Calculated properties

Calculations on CuLiSiS3 (space group Cc) with DD-r2SCANH with spin-orbit coupling yield a difference between the lowest direct and fundamental band gaps (E_dir − Eg) in DD-r2SCANH of 0.07 eV.
With DFT (r2SCAN), we obtain for Al2Zn2Se5 (space group P21) a formation enthalpy of -0.95 eV atom⁻¹.
Calculations on Cu4CoGe(001) surface (space group P21/m) with DFT (r2SCAN) yield an electron work function of 4.49 eV.
With r2SCAN+U, we obtain for Ca4Ni3V(P2O7)4 (space group P1) a formation energy with respect to competing phases of 11 meV per atom.
With r2SCAN+U, we obtain for ScFeSi2O7 (space group C2) (element: O) a surface V_O formation energy of 4.49 eV.
With hybrid DFT (HSE06), we obtain for Mo4SbTe7 (space group C2/m) a calculated band gap of 0.00 eV.
With DFT (r2SCAN), we obtain for PdRu (space group P4/nmm) a mean atomic volume of 14.2 Å3/atom.
With DFT (PBEsol), we obtain for SrCa2BiN (space group P4/mmm) a mean atomic volume of 24.4 Å3/atom.
With r2SCAN+rVV10, we obtain for the (001) surface plane of tolbachite (cupric chloride) an electron affinity (semilocal DFT) of 6.19 eV and an ionisation potential from a semi-local functional of 7.32 eV.
With DFT (r2SCAN), we obtain for Al5PtTi (space group P4/mmm) a net spin moment of 0.00 μ_B/atom.
With DFT (r2SCAN), we obtain for TaSiS (space group P4/nmm) a net spin moment of 0.00 μ_B/atom.
Calculations on IrPdO4 (space group P2/m) with DFT (r2SCAN) yield a rigidity modulus of 94 GPa and a modulus of elasticity of 243 GPa.
Calculations on Pd2Rb2S3 (space group Fmmm) with r2SCAN+rVV10 yield a crystal density of 4.50 g/cm3, a formation energy with respect to competing phases of 9 meV per atom and a cohesive energy (E_coh) of 3.75 eV atom⁻¹.
Calculations on HfZr2O6 (space group Pca21) with DFT (r2SCAN) yield a formation enthalpy of -3.74 eV atom⁻¹.
Calculations on AuPdSc2 (space group Fm-3m) with DFT (r2SCAN) yield an average energy of a set of vacancies of 1.10 eV.
With DFT (r2SCAN), we obtain for Cr2CuCl6 (space group Cm) a largest atom-resolved magnetic moment of 3.12 μB, a magnetisation μ0M of 0.42 T, an absolute value of the spin polarization at EF of 100 % and an energy by which FM order is favored over the best competing order of 9 meV per magnetic atom.
With DFT (r2SCAN), we obtain for PdLaSb (space group P63mc) a net spin moment of 0.00 μ_B/atom.
Calculations on CdSeS (space group P213) with DFT (r2SCAN) yield a calculated lowest direct bandgap of 1.50 eV.
With DFT (r2SCAN), we obtain for SnMn2O6 (space group P-31m) a largest atom-resolved magnetic moment of 2.43 μB, a magnetisation μ0M of 0.00 T and an energy by which FM order is favored over the best competing order of -5 meV per magnetic atom.
Calculations on WSi2 (space group Cccm) with DFT (r2SCAN) yield a crystal density of 9.93 g/cm3, a cohesive energy (E_coh) of 6.04 eV atom⁻¹ and a Fermi-level density of states of 0.032 per eV per atom. Experiment gives WSi2 (MoSi2 type (C11b), I4/mmm) a density of 9.75 g/cm³ (X-ray density).
With DFT (r2SCAN), we obtain for Ti3CsO6 (space group Cm) (remark: the magnetic order is undecided) a net spin moment of 0.10 μ_B/atom.
With DFT (r2SCAN), we obtain for Au12Ba2Ge7 (space group P-3) a crystal density of 12.11 g/cm3, a formation energy with respect to competing phases of 62 meV per atom, a cohesive energy (E_coh) of 3.67 eV atom⁻¹ and a Fermi-level density of states of 0.31 per eV per atom.
Calculations on TlCdHgNbZr4B8 (space group P31m) with DFT (r2SCAN) yield a particle elongation (Gibbs–Wulff construction) of 1, an equilibrium crystal shape (ECS) flatness of 6.67, a Wulff area ratio A_{hkl}/A_total for the dominant form of 78 %, an area-weighted mean surface energy from the Wulff construction of 0.71 J/m², a ΔEf (5 nm particle) of -0.625 eV atom⁻¹ and a Wulff crystal sphericity of 0.54.
Calculations on GaMnN2 (space group I-42d) with DFT (r2SCAN) yield a bulk elastic modulus of 172 GPa.
With r2SCAN+rVV10, we obtain for sodium gallate (space group Pnma) a formation energy with respect to competing phases of 28 meV per atom.
Calculations on β-calcium tetraborate with hybrid DFT (HSE06) yield a calculated lowest direct bandgap of 8.90 eV, a crystal density of 3.35 g/cm3 and a formation energy with respect to competing phases of 18 meV per atom.
Calculations on Ag3In (space group P63/mmc) with DFT (r2SCAN) yield a crystal density of 9.92 g/cm3, a cohesive energy (E_coh) of 2.81 eV atom⁻¹ and a Fermi-level density of states of 0.311 per eV per atom.
Calculations on LiZn2InSeS3 (space group P2/m) with r2SCAN+rVV10 yield a rigidity modulus of 18 GPa and a modulus of elasticity of 48 GPa.
Calculations on Tl4P2O7 (space group P-3m1) with DFT (r2SCAN) yield a crystal density of 7.56 g/cm3, a formation energy with respect to competing phases of 11 meV per atom and a cohesive energy (E_coh) of 4.48 eV atom⁻¹. Experiment gives Tl4P2O7 (monoclinic) a density of 6.786 g/cm³ (293 K).
With DFT (r2SCAN), we obtain for Ni3CoH4 (space group Pm-3m) a crystal density of 7.77 g/cm3, a formation energy with respect to competing phases of 62 meV per atom, a cohesive energy (E_coh) of 3.46 eV atom⁻¹ and a Fermi-level density of states of 0.49 per eV per atom.
With hybrid DFT (HSE06), we obtain for GaZnMg2AgTe5 (space group C2221) a calculated band gap of 2.14 eV.
Calculations on ScAu2Al (space group Cmcm) with DFT (r2SCAN) yield a formation enthalpy of -0.72 eV atom⁻¹.